Computed values

monoclinic HfO2 [P21/c], Sn on Hf's site next to interstitial Li, charge 0, spin 1/2, about C1 symmetry, nucleus: O with 3 Hf at 2.15 to 2.23 Å and 1 Sn at 2.17 Å, 2.17 Å from the atom with the most spin
functional: DD-PBE0 on HSE06 geometries
remark: this charge is never the stable one
isotropic hyperfine parameter a for ¹⁷O: -58.2 MHz
anisotropic ¹⁷O hyperfine coupling constant b (A∥ = a + 2b): -10.5 MHz
¹⁷O quadrupole coupling constant: -1.31 MHz
net spin within the atom's Voronoi cell: 0.073 electrons

α-Al2O3 [R-3c], Rh on Al's site, charge -2, spin 1, about C3 symmetry, nucleus: O with 3 Al at 1.76 to 1.88 Å and 1 Rh at 2.13 Å, 2.13 Å from the atom with the most spin, mean of 3 alike
functional: PBEsol on HSE06 geometries
isotropic hyperfine parameter a for ¹⁷O: -22.5 MHz
anisotropic ¹⁷O hyperfine coupling constant b (A∥ = a + 2b): -5.46 MHz
¹⁷O quadrupole coupling constant: 1.81 MHz
net spin within the atom's Voronoi cell: 0.065 electrons

monoclinic ZrO2 [P21/c], Au on Zr's site, charge +2, spin 1/2, about C1 symmetry, nucleus: O with 1 Au at 2.01 Å and 2 Zr at 2.18 to 2.26 Å, 2.64 Å from the atom with the most spin
functional: DD-PBE0 on HSE06 geometries
isotropic hyperfine parameter a for ¹⁷O: -5.70 MHz
anisotropic ¹⁷O hyperfine coupling constant b (A∥ = a + 2b): -7.07 MHz
¹⁷O quadrupole coupling constant: -11.0 MHz
net spin within the atom's Voronoi cell: 0.040 electrons

argutite (germania), nearest-neighbor V_O–V_O pair, charge +1, spin 1/2, about C2h symmetry, nucleus: O with 3 Ge at 1.87 to 1.92 Å, 4.45 Å from the atom with the most spin, mean of 2 alike
functional: DD-PBE0 on HSE06 geometries
isotropic hyperfine parameter a for ¹⁷O: -3.02 MHz
anisotropic ¹⁷O hyperfine coupling constant b (A∥ = a + 2b): -0.45 MHz
¹⁷O quadrupole coupling constant: 7.96 MHz
net spin within the atom's Voronoi cell: 0.003 electrons

magnesia (MgO), Cr_Mg defect, charge +1, spin 3/2, about Oh symmetry, nucleus: O with 1 Cr at 2.02 Å and 5 Mg at 2.12 to 2.21 Å, 2.02 Å from the atom with the most spin, mean of 6 alike
functional: DD-PBE0 on HSE06 geometries
isotropic hyperfine parameter a for ¹⁷O: 1.25 MHz
anisotropic ¹⁷O hyperfine coupling constant b (A∥ = a + 2b): 1.51 MHz
¹⁷O quadrupole coupling constant: -2.19 MHz
net spin within the atom's Voronoi cell: 0.022 electrons

ordered Hf₀.₅Zr₀.₅O₂ [Pc, No. 7], Au_Hf defect, polar orthorhombic phase, Hf and Zr in alternate (001) planes, charge -2, spin 1/2, about C1 symmetry, nucleus: O with 1 Hf at 2.14 Å, 2 Zr at 2.15 to 2.23 Å and 1 Au at 2.24 Å, 2.24 Å from the atom with the most spin
functional: PBEsol on HSE06 geometries
isotropic hyperfine parameter a for ¹⁷O: -47.7 MHz
anisotropic ¹⁷O hyperfine coupling constant b (A∥ = a + 2b): -14.8 MHz
¹⁷O quadrupole coupling constant: -2.22 MHz
net spin within the atom's Voronoi cell: 0.095 electrons

zinc(II) oxide (ZnO), Pd_Zn defect, charge +2, spin 1, about C3v symmetry, nucleus: O with 1 Pd at 2.00 Å and 3 Zn at 2.01 to 2.06 Å, 2.0 Å from the atom with the most spin, mean of 3 alike
functional: r2SCAN on HSE06 geometries
remark: in a test radical the isotropic part was over 25% off the all-electron value
isotropic hyperfine parameter a for ¹⁷O: -32.4 MHz
anisotropic ¹⁷O hyperfine coupling constant b (A∥ = a + 2b): -13.0 MHz

alpha-quartz silicon dioxide [P3₂21, No. 154], nearest-neighbor Ga_Si–As_Si pair, charge +1, spin 1/2, about C1 symmetry, nucleus: O with 1 Si at 1.70 Å and 1 Ga at 1.94 Å, with the most spin
functional: r2SCAN on HSE06 geometries
remark: HSE06, which gave the structure, may spread the hole too far; in a test radical the isotropic part was over 25% off the all-electron value
isotropic hyperfine parameter a for ¹⁷O: -83.3 MHz
anisotropic ¹⁷O hyperfine coupling constant b (A∥ = a + 2b): -107 MHz

monoclinic gallium(III) oxide, nearest-neighbor Liᵢ–Be_Ga pair, charge +1, spin 1/2, on the Ga site with 4 O at a mean 1.84 Å, about Cs symmetry, nucleus: O with 1 Be at 1.56 Å and 2 Ga at 1.83 to 1.94 Å, 2.93 Å from the atom with the most spin, mean of 2 alike
functional: PBEsol on HSE06 geometries
isotropic hyperfine parameter a for ¹⁷O: -3.28 MHz
anisotropic ¹⁷O hyperfine coupling constant b (A∥ = a + 2b): -11.9 MHz
¹⁷O quadrupole coupling constant: 4.19 MHz
net spin within the atom's Voronoi cell: 0.074 electrons

HfSiO4 [I41/amd], P on Si's site next to Ti on Hf's site, charge -2, spin 1/2, about C1 symmetry, nucleus: O with 1 P at 1.57 Å, 1 Hf at 2.10 Å and 1 Ti at 2.55 Å, 2.55 Å from the atom with the most spin
functional: DD-PBE0 on HSE06 geometries
isotropic hyperfine parameter a for ¹⁷O: -5.71 MHz
anisotropic ¹⁷O hyperfine coupling constant b (A∥ = a + 2b): -0.77 MHz
¹⁷O quadrupole coupling constant: -5.51 MHz
net spin within the atom's Voronoi cell: 0.005 electrons

anatase titania, nearest-neighbor N_O–Al_Ti pair, charge +1, spin 1/2, about Cs symmetry, nucleus: O with 1 Al at 1.89 Å and 2 Ti at 1.90 to 1.96 Å, 2.66 Å from the atom with the most spin, mean of 2 alike
functional: r2SCAN on HSE06 geometries
remark: in a test radical the isotropic part was over 25% off the all-electron value
isotropic hyperfine parameter a for ¹⁷O: -11.3 MHz
anisotropic ¹⁷O hyperfine coupling constant b (A∥ = a + 2b): -2.25 MHz

zircon (ZrSiO₄), nearest-neighbor Hᵢ–Hᵢ pair, charge -1, spin 1/2, about C1 symmetry, nucleus: O with 1 Si at 1.61 Å and 2 Zr at 2.22 to 2.23 Å, 2.23 Å from the atom with the most spin
functional: DD-PBE0 on HSE06 geometries
remark: this charge is never the stable one
isotropic hyperfine parameter a for ¹⁷O: 5.18 MHz
anisotropic ¹⁷O hyperfine coupling constant b (A∥ = a + 2b): -0.90 MHz
net spin within the atom's Voronoi cell: 0.022 electrons